rev-vdW-DF2 run on gaseous V(thd)2O, from the crystal with space group P21, 2 formula units per primitive cell, an ordered model of a disordered crystal finished: permanent electric dipole moment (μ) = 3.35 D, average V–O bond length = 1.903 Å
scalar-relativistic r2SCAN run on manganese–gallium neutral-atom pair in isolation, lowest electronic state located, positive if the negative end points away from Ga finished: μ(R = 1.2 Å) = -2.55 D, μ(R = 1.3 Å) = -0.24 D, μ(R = 1.4 Å) = -0.38 D, μ(R = 1.5 Å) = -0.54 D, μ(R = 1.6 Å) = -0.71 D, μ(R = 1.8 Å) = -1.01 D
scalar-relativistic r2SCAN run on barium–tungsten neutral-atom pair in isolation, lowest electronic state located, positive if the negative end points away from W finished: μ(R = 2.6 Å) = -6.43 D
PBE0-D3(BJ) run on gaseous Mo(nPr)Cl5 finished: permanent electric dipole moment = 4.69 D, orbital energy of the HOMO = -7.70 eV, theoretical HOMO/LUMO gap, ΔE_H-L = 2.79 eV, ZPE = 264.9 kJ mol⁻¹, standard-state entropy at 298 K = 485 J/(mol K), harmonic ν̃ of the most intense IR band = 395 cm^-1
ωB97M-V without VV10//ωB97X-D3(BJ) run on gaseous SnFBr3, name: tribromofluorotin finished: net dipole moment = 1.50 D
rev-vdW-DF2 run on gaseous Ta(C2H6NO)2(NMe2)3 (C2H6NO has SMILES CN(C)[O-]), from the crystal with space group P21/c, 4 formula units per primitive cell finished: permanent electric dipole moment (μ) = 2.64 D, average Ta–O bond length = 2.030 Å, average Ta–N bond length = 2.134 Å
ωB97X-D3(BJ) run on gaseous CH3N(CH3)SiH2CH2SiH2CH3 finished: net dipole moment = 0.71 D
scalar-relativistic r2SCAN run on aluminum–technetium neutral-atom pair in isolation, lowest electronic state located, positive if the negative end points away from Tc finished: μ(R = 0.2 Å) = -0.71 D, μ(R = 0.25 Å) = -1.36 D, μ(R = 0.3 Å) = -1.79 D, μ(R = 0.35 Å) = -2.03 D, μ(R = 0.4 Å) = -5.30 D, μ(R = 0.45 Å) = 2.64 D
ωB97X-D3(BJ) run on gaseous IrH(NH2)Cl3 (remark: a ground state's spin is unsure) finished: net dipole moment = 3.46 D
ωB97M-V without VV10//ωB97X-D3(BJ) run on gaseous Pt(CO), name: carbonylplatinum finished: net dipole moment = 2.56 D
scalar-relativistic r2SCAN run on magnesium–argon neutral-atom pair in isolation, lowest electronic state located, positive if the negative end points away from Ar finished: μ(R = 1.5 Å) = 4.56 D, μ(R = 1.6 Å) = 4.64 D, μ(R = 1.8 Å) = 4.58 D, μ(R = 2 Å) = 4.24 D, μ(R = 2.2 Å) = 3.70 D, μ(R = 2.4 Å) = 3.05 D
ωB97M-V without VV10//ωB97X-D3(BJ) run on gaseous PtBr2(CO)2, name: dibromodicarbonylplatinum finished: net dipole moment = 4.82 D
PBE0-D3(BJ) run on gaseous RuO4 finished: molecular dipole = 0.00 D, E(HOMO) = -10.47 eV, theoretical energy gap between the HOMO and LUMO = 5.45 eV, zero-point energy = 35.1 kJ mol⁻¹, S_m° (T = 298 K) = 285 J/(mol K)
PBE0-D3(BJ) run on gaseous GeMe3I finished: permanent electric dipole moment = 3.04 D, orbital energy of the HOMO = -7.14 eV, theoretical HOMO/LUMO gap, ΔE_H-L = 6.70 eV, ZPE = 291.1 kJ mol⁻¹, standard-state entropy at 298 K = 400 J/(mol K), harmonic ν̃ of the most intense IR band = 848 cm^-1
scalar-relativistic r2SCAN run on chlorine–copper neutral-atom pair in isolation, lowest electronic state located, positive if the negative end points away from Cu finished: μ(R = 0.2 Å) = 0.70 D, μ(R = 0.25 Å) = 0.38 D, μ(R = 0.3 Å) = -3.99 D, μ(R = 0.35 Å) = -4.08 D, μ(R = 0.4 Å) = -4.10 D, μ(R = 0.45 Å) = -3.98 D
PBE0-D3(BJ) run on gaseous Pd(thd)2, thd: 2,2,6,6-tetramethyl-3,5-heptanedionato finished: permanent electric dipole moment = 0.00 D, orbital energy of the HOMO = -6.15 eV, theoretical HOMO/LUMO gap, ΔE_H-L = 5.00 eV, ZPE = 1488.0 kJ mol⁻¹, standard-state entropy at 298 K = 801 J/(mol K), harmonic ν̃ of the most intense IR band = 1622 cm^-1
PBE0-D3(BJ) run on gaseous PtF6 (remark: spin-orbit coupling is treated only roughly) finished: molecular dipole = 0.00 D, E(HOMO) = -11.02 eV, theoretical energy gap between the HOMO and LUMO = 2.51 eV, zero-point energy = 38.2 kJ mol⁻¹, S_m° (T = 298 K) = 347 J/(mol K)
PBE0-D3(BJ) run on gaseous TiCl3(OSiMe3) finished: permanent electric dipole moment = 3.93 D, orbital energy of the HOMO = -8.79 eV, theoretical HOMO/LUMO gap, ΔE_H-L = 5.93 eV, ZPE = 314.4 kJ mol⁻¹, standard-state entropy at 298 K = 536 J/(mol K), harmonic ν̃ of the most intense IR band = 1007 cm^-1
PBE0-D3(BJ) run on gaseous [ZnMe(OH)]2 finished: permanent electric dipole moment = 0.08 D, orbital energy of the HOMO = -7.24 eV, theoretical HOMO/LUMO gap, ΔE_H-L = 6.52 eV, ZPE = 258.6 kJ mol⁻¹, standard-state entropy at 298 K = 455 J/(mol K), harmonic ν̃ of the most intense IR band = 804 cm^-1
ωB97M-V without VV10//ωB97X-D3(BJ) run on gaseous Hf(MeCp)2Me, name: methylbis(methylcyclopentadienyl)hafnium finished: net dipole moment = 1.20 D
PBE0-D3(BJ) run on gaseous ZnClI finished: permanent electric dipole moment = 0.84 D, orbital energy of the HOMO = -8.12 eV, theoretical HOMO/LUMO gap, ΔE_H-L = 6.33 eV, ZPE = 5.2 kJ mol⁻¹, standard-state entropy at 298 K = 298 J/(mol K), harmonic ν̃ of the most intense IR band = 464 cm^-1
rev-vdW-DF2 run on gaseous HgI2, from the crystal with space group Cmc21, 2 formula units per primitive cell finished: permanent electric dipole moment (μ) = 0.00 D, lowest harmonic frequency ω_min = 49 cm^-1, average Hg–I bond length = 2.600 Å
scalar-relativistic r2SCAN run on boron–hafnium neutral-atom pair in isolation, lowest electronic state located, positive if the negative end points away from Hf finished: μ(R = 1.6 Å) = 2.53 D, μ(R = 1.8 Å) = 3.97 D
scalar-relativistic r2SCAN run on an isolated pair of neutral Sb and Os atoms, lowest electronic state found, positive if the Os end is positive finished: μ(R = 0.4 Å) = 2.07 D, μ(R = 0.45 Å) = 1.78 D, μ(R = 0.5 Å) = 3.04 D, μ(R = 0.6 Å) = -0.14 D, μ(R = 0.7 Å) = -3.21 D, μ(R = 0.8 Å) = -2.74 D